Computed values

## a-InGaO (In:Ga = 1:1), O atom (bonded to 2 In and 1 Ga; 3.48 Å from the defect) at an O vacancy (charge 0; the missing O was bonded to 1 In and 2 Ga; nearest metals Ga at 1.5 Å, In at 1.6 Å, Ga at 2.6 Å, Ga at 3.3 Å and In at 3.4 Å)
r2SCAN results
remark: not checked against measurements; a learned potential made the glass; with the core hole its sign may differ
initial-state O 1s core-level binding energy shift relative to the O average in the defect-free film: 0.29 eV
initial-state O 1s core-level binding energy shift relative to the same atom in the defect-free structure: -0.24 eV

## amorphous Ga-Zn oxide (Ga:Zn = 1:5), O atom (bonded to 4 Zn; 2.97 Å from the defect) at interstitial H (charge -1; as a hydroxyl; nearest metals Zn at 2.4 Å, Ga at 2.4 Å, Zn at 2.5 Å, Zn at 2.7 Å and Zn at 2.7 Å)
r2SCAN results
remark: not checked against measurements; a learned potential made the glass; metals trap two of the electrons, and in HSE06 such forms are almost never as stable as charge +1; includes a lasting rearrangement of the glass; without the cell's charged background, about 0.2 eV higher per unit of positive charge; with the core hole its sign may differ
initial-state O 1s core-level binding energy shift relative to the O average in the defect-free film: 0.19 eV
initial-state O 1s core-level binding energy shift relative to the same atom in the defect-free structure: -0.06 eV

## amorphous 3:1:1 indium-gallium-zinc oxide, O atom (bonded to 4 In; 3.40 Å from the defect) at an O vacancy (charge +2; the missing O was bonded to 2 In and 1 Ga; nearest metals Ga at 2.1 Å, In at 2.2 Å, In at 2.3 Å, In at 3.1 Å and Zn at 3.4 Å)
r2SCAN results
remark: not checked against measurements; a learned potential made the glass; without the cell's charged background, about 0.2 eV higher per unit of positive charge; with the core hole its sign may differ
initial-state O 1s core-level binding energy shift relative to the O average in the defect-free film: -0.34 eV
initial-state O 1s core-level binding energy shift relative to the same atom in the defect-free structure: -0.30 eV

## amorphous Ga-Zn oxide (Ga:Zn = 1:2), O atom (bonded to 2 Ga and 1 Zn; 3.09 Å from the defect) at interstitial H (charge +1; as a hydroxyl; nearest metals Ga at 2.5 Å, Zn at 2.5 Å, Zn at 2.8 Å, Ga at 3.0 Å and Zn at 3.3 Å)
r2SCAN results
remark: not checked against measurements; a learned potential made the glass; includes a lasting rearrangement of the glass; without the cell's charged background, about 0.2 eV higher per unit of positive charge; with the core hole its sign may differ
initial-state O 1s core-level binding energy shift relative to the O average in the defect-free film: 0.42 eV
initial-state O 1s core-level binding energy shift relative to the same atom in the defect-free structure: 0.06 eV

## a-InZnO (In:Zn = 1:3), O atom (bonded to 2 In and 2 Zn; 2.59 Å from the defect) at an O vacancy holding one H (charge -1; as H on metal; the missing O was bonded to 1 In and 3 Zn; nearest metals In at 1.5 Å, Zn at 1.8 Å, Zn at 1.9 Å, Zn at 2.2 Å and In at 3.3 Å)
r2SCAN results
remark: not checked against measurements; a learned potential made the glass; it may ionize in a larger cell; metals trap two of the electrons, and in HSE06 such forms are almost never as stable as charge +1; without the cell's charged background, about 0.2 eV higher per unit of positive charge; with the core hole its sign may differ
initial-state O 1s core-level binding energy shift relative to the O average in the defect-free film: -0.12 eV
initial-state O 1s core-level binding energy shift relative to the same atom in the defect-free structure: -0.15 eV

## amorphous 2:1:1 indium-gallium-zinc oxide, O atom (bonded to 2 In, 1 Ga and 1 Zn; 2.97 Å from the defect) at an O vacancy with one H 3.4 Å away (charge -1; as H on metal; the missing O was bonded to 3 In and 1 Zn; the metals nearest to the vacant site are Ga at 1.6 Å, In at 1.7 Å, In at 2.4 Å, Zn at 3.0 Å and In at 3.6 Å)
r2SCAN results
remark: not checked against measurements; a learned potential made the glass; metals trap two of the electrons, and in HSE06 such forms are almost never as stable as charge +1; without the cell's charged background, about 0.2 eV higher per unit of positive charge; with the core hole its sign may differ
initial-state O 1s core-level binding energy shift relative to the O average in the defect-free film: 0.28 eV
initial-state O 1s core-level binding energy shift relative to the same atom in the defect-free structure: -0.11 eV

## a-InGaO (In:Ga = 1:2), O atom (bonded to 3 Ga; 2.81 Å from the defect) at an O vacancy with two H 3.5 and 4.1 Å away (charge 0; as two H on metals; the missing O was bonded to 1 In and 2 Ga; the metals nearest to the vacant site are Ga at 2.0 Å, In at 2.0 Å, Ga at 2.3 Å, In at 3.0 Å and In at 3.5 Å)
r2SCAN results
remark: not checked against measurements; a learned potential made the glass; with the core hole its sign may differ
initial-state O 1s core-level binding energy shift relative to the O average in the defect-free film: 0.69 eV
initial-state O 1s core-level binding energy shift relative to the same atom in the defect-free structure: 0.68 eV

## InGaZnO4 in a low-density amorphous state at 5.53 g/cm³, O atom (bonded to 1 Ga and 2 Zn; 3.21 Å from the defect) (the lower in shift of 2 such) at two interstitial H from a split H2 (charge 0; as one H on metal and a hydroxyl; the metals nearest to either H are Zn at 1.7 Å, Zn at 1.7 Å, Zn at 2.3 Å, Ga at 2.4 Å and Ga at 2.6 Å)
r2SCAN results
remark: not checked against measurements; a learned potential made the glass; with the core hole its sign may differ
initial-state O 1s core-level binding energy shift relative to the O average in the defect-free film: -0.29 eV
initial-state O 1s core-level binding energy shift relative to the same atom in the defect-free structure: 0.31 eV